Simulation summary

* Ta4Nb3W (P4/mmm), neutral W vacancy, 32-atom cell: DFT-PBEsol density of states within about 0.4 eV of the Fermi level 1.224 states/eV per atom
* CrMn2Co (P4/mmm), neutral Mn-on-Cr antisite, 32-atom cell: DFT-r2SCAN (remark: doubtful) density of states within about 0.4 eV of the Fermi level 0.336 states/eV per atom, spin polarisation near the Fermi level 53.79 %, net spin moment of the cell 47.04 μB, largest spin moment on one atom 3.799 μB
* monoclinic VPd2NiGe2 (P2_1/m): DFT-HSE06 density of states within about 0.4 eV of the Fermi level 0.396 states/eV per atom
* Ni5AgIn9 (P31m), neutral In vacancy (next to 1 Ag, 6 In and 5 Ni), 30-atom cell: DFT-PBEsol density of states within about 0.4 eV of the Fermi level 0.363 states/eV per atom
* rock-salt HfN (Fm-3m), Re substituting for Hf, 1 in 16: MS-PBEl density of states within about 0.4 eV of the Fermi level 0.303 states/eV per atom
* tetragonal CaLa6Te8 (I4/mmm), neutral v_Te defect (5-fold site), 30 atoms/cell: TM density of states within about 0.4 eV of the Fermi level 0.541 states/eV per atom
* rhombohedral Pd3In2S2 (R-3m), O_S defect, 1 of 8 replaced: r²SCAN+rVV10 density of states within about 0.4 eV of the Fermi level 0.405 states/eV per atom
* TiAu2 (I4/mmm): r²SCAN+D3(BJ)-ATM density of states within about 0.4 eV of the Fermi level 0.503 states/eV per atom, spin polarisation near the Fermi level 42.80 %, largest spin moment on one atom 0.466 μB
* hexagonal Hf4AlC2Se (P-6m2), S_Se defect, 1 of 4 replaced: OFR2 density of states within about 0.4 eV of the Fermi level 0.247 states/eV per atom
* rhombohedral Pd3Tl2Se2 (R-3m): DFT-HSE06 density of states within about 0.4 eV of the Fermi level 0.410 states/eV per atom, shear modulus (Hill average) 12.74 GPa, Young's modulus (Hill average) 35.28 GPa, elastic constant C11 76.97 GPa, elastic constant C12 60.15 GPa, elastic constant C13 34.10 GPa
* tetragonal PtCu2Al (I-4m2), neutral Cu_Pt defect, 32 atoms/cell: DFT-r2SCAN density of states within about 0.4 eV of the Fermi level 0.333 states/eV per atom
* tetragonal BaMg2PtSi (I4mm), neutral Si_i defect, 25 atoms/cell: DFT-HSE06 (remark: doubtful: the average over energy may be far from the value at the Fermi level itself, and can even change the other way) density of states within about 0.4 eV of the Fermi level 0.304 states/eV per atom